DFT results

At the transition-state theory on HSE06-D3(BJ)//r2SCAN+rVV10 with a ωB97M-V cluster correction level, the reaction GaCH3(g) + H* → GaH(CH3)* (insertion in a surface bond) at a surface Ge atom next to Ge on 2×1-reconstructed silicon (001) surface passivated with hydrogen (in-plane supercell area of 2.36 nm²) (remark: not checked against measurements) shows a log10 of the rate of crossing the barrier in s⁻¹ (from the gas at 1 Torr, per free site, 400 °C) of -3.2, a log10 of the rate of crossing the barrier in s⁻¹ (from the gas at 1 Torr, per free site, 600 °C) of -1.8, a log10 of the rate of crossing the barrier in s⁻¹ (from the gas at 1 Torr, per free site, 800 °C) of -0.9, a log10 of the rate of crossing the barrier in s⁻¹ (from the gas at 1 Torr, per free site, 1000 °C) of -0.3, a log10 of the rate constant of crossing the barrier in s⁻¹ (from the adsorbed state, 400 °C) of 3.3 and a log10 of the rate constant of crossing the barrier in s⁻¹ (from the adsorbed state, 600 °C) of 5.3.

According to HSE06, P on Si's site next to Ti on Hf's site in HfSiO4 (I41/amd) (charge -3, spin 1, about C1 symmetry, nucleus: O with 1 Si at 1.61 Å, 1 Hf at 2.06 Å and 1 Ti at 2.24 Å, 2.24 Å from the atom with the most spin) has a principal ¹⁷O hyperfine value (smallest in size) of -1.77 MHz, a principal ¹⁷O hyperfine value (middle in size) of -2.72 MHz, a principal ¹⁷O hyperfine value (largest in size) of -4.74 MHz and a core-polarization part of the isotropic ¹⁷O hyperfine coupling of 0.32 MHz.

At the optB88-vdW//rev-vdW-DF2 level, the reaction Hf(NH2)CpCl2* → Hf(NH2)CpCl* + Cl* on Hf/N-terminated HfN(100) (remark: this method puts whole depositions too far uphill) shows a reaction energy (each species adsorbed separately) of 0.10 eV.

According to HSE06 on r2SCAN geometries, an O atom (bonded to 3 In and 1 Ga; 3.67 Å from the defect) at an O vacancy with one H 2.1 Å away (charge -1; as H on metal; the missing O was bonded to 3 In and 1 Zn; the metals nearest to the vacant site are Zn at 1.7 Å, In at 1.7 Å, In at 2.1 Å, In at 2.6 Å and Zn at 3.6 Å) in amorphous In-Ga-Zn oxide (In:Ga:Zn = 2:1:2) (remark: such values missed their lab check; a learned potential made the glass; it may ionize in a larger cell; metals trap two of the electrons, and in HSE06 such forms are almost never as stable as charge +1) has a quadrupole coupling C_Q of ¹⁷O of -2.05 MHz.

According to r2SCAN, Be substituting for Si in 4H-silicon carbide (4H polytype, charge -2, C3v symmetry, local vibrational mode: the 3rd highest of 3, mostly of atoms other than the defect's Be, 2-fold degenerate, in a phonon gap) (remark: its lab check passed, but had no case like this) has a harmonic wavenumber of 656 cm-1.

At the HISS level, interstitial Te in zinc-blende cadmium telluride (#216) (total magnetic moment 1 μB for q = +1 and 0 μB for q = 0) shows a mass-weighted displacement ΔQ between the charge states (+1/0) of 9.78 amu^½ Å and a largest displacement of an atom between the charge states (+1/0) of 0.37 Å.

At the HSE06 ΔSCF on r2SCAN+rVV10 geometries level, a C atom (in C12H33N4Zr; bonded to 2 H, N and C; C-N 1.45 Å, C-C 1.52 Å; one of 3 alike) of reacted Zr(NEtMe)4 (turned into C12H33N4Zr (with H from the slab, on O)) on β-Si3N4(0001) surface with 6.0 OH and 6.0 NH groups per nm² (adsorbed at a surface density of 0.67 × 10¹⁴ per cm²) (remark: its lab check passed, but had no case like this; the surface is metastable, as it has a lower form; other products may be lower) shows a core-level C 1s binding energy (from the vacuum level of the adsorbate-free surface, calibrated to one measured line) of 290.63 eV.

At the r2SCAN on r2SCAN+rVV10 geometries level, a free-standing (001) film of 6 cation layers cut from tetragonal (P42/nmc) HfO2 (indexed on a 3.6 × 3.6 × 5.2 Å cell, at +3% biaxial strain, bare) (remark: not checked against measurements) shows an energy of the equally strained crystal that it was cut from relative to the bulk monoclinic (P21/c) phase without strain of 243.6 meV per cation.

At the r2SCAN+rVV10 level, Cu(100)-supported Re4 cluster (energetically preferred flat adsorption geometry) shows a shortest Re-Re distance within the cluster of 2.34 Å, a shortest distance to a surface Cu atom of 2.59 Å, a net Bader charge on the cluster of 0.11 e, a net Hirshfeld spin moment on the cluster of 0.0 μB and an adhesion energy against the free cluster frozen in this shape (positive if bound) of 11.48 eV.

At the RPBE//rev-vdW-DF2 level, the reaction Al(N(CH3)2)3* → Al(N(CH3)2)2* + N(CH3)2* on Al-terminated RuAl(100) precovered with 14.9 Al per nm² (1.61 nm² cell) (remark: the surface itself rearranges; the layer is metastable) shows an activation barrier from the adsorbed reactant of 0.83 eV.

According to r2SCAN on r2SCAN+rVV10 geometries, the reaction Si-O + H2 → Si-H + H-O of one molecule with one Si-O bond in low-density amorphous form of SiO2 (single reaction site picked for a low TS: breaking bond 1.62 Å, first shell of attacked Si 4 O, first shell of leaving O 2 Si, angle at leaving atom 129°) (remark: not checked against measurements; the glass is a bond-switching model) has an energy of the molecule beside the bond before it reacts (relative to the free gas and the empty glass) of -0.03 eV.

According to PBEsol, Pb diffusion along the Σ11 (113)[1-10] symmetric tilt grain boundary in fcc Rh (remark: the same calculation in r2SCAN missed its lab check) has a segregation energy from its most stable site in bulk Rh (negative if bound) of -0.51 eV.

According to harmonic transition-state theory on r2SCAN+rVV10//rev-vdW-DF2, dissociation of adsorbed H2 into 2 adsorbed H atoms on Ru(10-15) at a H precoverage of 14.8 nm⁻² (in-plane cell area 1.35 nm²) (remark: the same calculation in rev-vdW-DF2 missed its lab check on clean surfaces' barriers; an adsorbed state may be short-lived; it may split as it lands; the layer has a lower arrangement that the search missed) has a log10 of the forward rate constant in s⁻¹ (200 °C) of 12.9, a log10 of the forward rate constant in s⁻¹ (300 °C) of 12.9 and a log10 of the forward rate constant in s⁻¹ (400 °C) of 13.0.

According to PBEsol, wurtzite AlN with Mg on 8.33% of the cation sites and Zr on 8.33% of the cation sites ((0001) film at -2% biaxial strain, one quasi-random Al40Mg4Zr4N48 cell, uniform polarization reversal through the layered hexagonal structure) (remark: the same calculation in r2SCAN+rVV10 missed its lab check; real films switch at far lower fields) has an intrinsic coercive field from the path's steepest slope (forward) of 35.3 MV/cm and an intrinsic coercive field from the path's steepest slope (backward) of 34.8 MV/cm.

At the optB88-vdW on rev-vdW-DF2 geometries level, an ordered monolayer of the carboxylic acid C12H22O2 (R-COOH → RCOO* + ½ H2, R = undec-10-enyl) on bare Ir(111) (3.93 molecules per nm², 1 per cell) (remark: not checked against measurements; a thicker slab probably binds a little more strongly) shows a reaction energy per molecule (from the uncoated surface and the gas, negative if favourable) of -1.98 eV.

At the PBEsol at r2SCAN's lattice level, a complex of a N vacancy and Si substituting for Al in wurtzite aluminum nitride (charge -1, Cs symmetry, local vibrational mode: the highest of 2, mostly of atoms other than the defect's Si, in a phonon gap) (remark: its lab check passed, but had no case like this) shows a harmonic wavenumber of 595 cm-1.

At the RPBE//r2SCAN+rVV10 level, the reaction H2 → H* + H* (dissociative adsorption) on bare Ag(111) (1.15 nm² cell) (remark: not checked against measurements) shows an adsorption energy before reaction (negative if bound) of 0.04 eV, a reaction energy (from the separated reactants to the product) of 0.98 eV and a reaction energy (from the separated reactants to the product, at the best site found) of 0.66 eV.

At the PBE0-D3(BJ)//ωB97X-D3(BJ) level, the gas-phase protolysis Ru(CH3)Cp(CO)2 + N2H4 → Ru(NH2NH)(CH3)(CO)2 + CpH (remark: the same calculation in ωB97M-V missed its lab check on activation energies; the saddle lies below the separated products) shows an activation enthalpy at 298 K (from separated reactants, singlet path) of 85.0 kJ/mol.

At the PBEsol on HSE06 geometries level, a complex of N substituting for O and Al substituting for Zr in baddeleyite (zirconium dioxide) (charge -1, spin 1/2, on the O site with 3 Zr at a mean 2.09 Å, about C1 symmetry, nucleus: Al with 5 O at 1.86 to 2.10 Å and 1 N at 2.00 Å, part of the defect, 2.0 Å from the atom with the most spin) (remark: this charge is never the stable one) shows a quadrupole coupling eQVzz/h of ²⁷Al of 4.06 MHz and a net spin on the atom (in its Voronoi cell) of -0.003 electrons.

At the r2SCAN+rVV10 level, tetragonal (P42/nmc) ZrO2 with Y on 6.25% of the cation sites and Mo on 3.12% of the cation sites (stress-free, one quasi-random Zr29Y2MoO64 cell) (remark: not checked against measurements) shows a shortest edge of the pseudocubic cell of 5.096 Å, a middle edge of the pseudocubic cell of 5.115 Å and a longest edge of the pseudocubic cell of 5.192 Å.

At the r2SCAN with HSE06 band edges + a polaron self-interaction correction level, Cu on In's site in InAl3As4 (P-43m) (an ordered alloy) (remark: this method missed its lab check on levels) shows a zero phonon line (electron capture at charge -1) of 0.93 eV, a relaxation energy (electron capture at charge -1) of 0.17 eV, a mean phonon energy (electron capture at charge -1) of 29 meV, a lower bound on the Huang Rhys factor (electron capture at charge -1) of 5.8, a classical barrier to nonradiative capture (electron capture at charge -1) of 0.88 eV and an emission width at 300 K (electron capture at charge -1) of 0.23 eV.

At the r2SCAN-D4//ωB97X-D3(BJ) level, ScBr3 + SiH(CH3)3 → ScHBr2 + SiBr(CH3)3 (gas-phase ligand exchange) (remark: not checked against measurements) shows a reaction enthalpy at 298 K of 118.5 kJ/mol.

At the r2SCAN+rVV10 level, CO on clean Au(111) (associative (non-dissociative) adsorption at 0.86 nm⁻²) (remark: the real surface's reconstruction is left out) shows a deformation energy of the surface of 0.08 eV, a deformation energy of the adsorbate of 0.00 eV, an interaction energy of the deformed adsorbate and surface of -0.60 eV, a nonlocal dispersion term of the adsorption energy of -0.18 eV, a zero-point energy change on adsorption of 0.04 eV and a highest harmonic wavenumber of the adsorbate of 2131 cm-1.

At the r2SCAN on r2SCAN+rVV10 geometries level, intact adsorbed Ta(NMe2)5 on clean (0001) face of Al2O3 in the alpha phase (adsorbed at a surface density of 0.73 × 10¹⁴ per cm²) (remark: partly dissociated, with a bond stretched by over 18%; at best metastable, as a reacted form is lower) shows a shift of the vacuum level by the adsorbate (relative to the adsorbate-free surface) of -1.19 eV.

According to HSE06-D3(BJ)//r2SCAN+rVV10, the reaction Hf* + 4 F* + 2 Sn(acac)2(g) → Hf vacancy + HfF2(acac)2(g) + 2 SnF(acac)(g) at a top Hf atom (originally bonded to 6 F; already out on the surface, 6.3 Å from its lattice site) on fluorine-terminated m-HfO2(-111) with a F surface density of 18.3 nm⁻² (1.31 nm² cell of a rebuilt version of the surface) (remark: r2SCAN+rVV10 missed its lab check on which materials etch; the surface has many rebuilt forms, and lower ones may exist; the surface is metastable, as it has a lower form) has an overall reaction energy per atom removed of 1.45 eV.

According to ωB97X-D3(BJ), gaseous La(NH2)(OiPr)2⁺ (doublet, cation of: amidodiisopropoxolanthanum) has a zero-point energy of 5.963 eV.

According to LDA, an anatase TiO2 supercell of 16 formula units with 1 Ti replaced by In and 1 H added interstitially (lowest-energy ordering among those searched, stress-free, space group Pm, ideal anatase axes with a ≤ b, single domain at 0 K, strain fixed) (remark: the same calculation in r2SCAN+rVV10 missed its lab check; the cell is polar, so this may be a frozen ferroelectric's response) has a permittivity between fields of ±1 MV/cm (along a) of 62.0, a polarization induced by 1 MV/cm (along a, in the stiffer sense) of 5.23 μC/cm², an energy density stored at 1 MV/cm (along a, in the stiffer sense) of 2.46 J/cm³, a polarization induced by 1 MV/cm (along a, in the softer sense) of 5.58 μC/cm² and an energy density stored at 1 MV/cm (along a, in the softer sense) of 2.63 J/cm³.

According to DD-PBE0 on HSE06 geometries, a complex of F substituting for O and F substituting for O in zircon-type ZrSiO4 (q = +1, S = 1/2, approximately C2 symmetry) (remark: this charge is never the stable one) has a net spin on all the F atoms of 0.08 electrons, a net spin on all the O atoms of 0.15 electrons, a net spin on all the Si atoms of 0.01 electrons and a net spin on all the Zr atoms of 0.76 electrons.

According to r2SCAN+rVV10, the band of the umbrella of CH3 bonded to C (mixed with the antisymmetric deformation of CH3 bonded to C; the lower in wavenumber of 2 such; one mode per cell) at the reacting site before the step Et* + H* → C2H6 (earlier: C2H6 dissociates at a bond to H) on bare molybdenum (110) substrate (in-plane cell area of 1.1 nm²) (remark: such values missed their lab check in r2SCAN+rVV10) has a harmonic wavenumber of 1419 cm-1 and a harmonic wavenumber with D in place of H of 1066 cm-1.

According to HSE06, an Al vacancy near the interface of pseudomorphic Al0.5Ga0.5N on GaN(0001) (6.0 Å into the Al0.5Ga0.5N from interface 2, the N face, (000-1), of GaN against Al0.5Ga0.5N, at a site bonded to 4 N) (remark: one site in one model; the defect moves or rebonds away from this site; not converged with the cell's size; this method missed its lab check; includes rebonding) has a mass-weighted displacement ΔQ between the charge states (+3/0) of 11.5 amu^½ Å.

According to ωB97M-V//ωB97X-D3(BJ), the gas-phase dissociation TeCl(NEt2)⁻ → TeCl + NEt2⁻ (remark: not checked against measurements) has a dissociation energy at 0 K of 2.73 eV.

According to r2SCAN, TaAl3 (I4/mmm) (D022 structure, in uniaxial strain normal to (001), lateral lattice held) (remark: not checked against measurements; in r2SCAN an instability sets in before the peak) has an ideal strength in uniaxial strain (first peak of the true stress) of 32.6 GPa, an engineering tensile strain at the peak stress of 24 % and a ratio of the ideal strength to the longitudinal modulus of 0.108.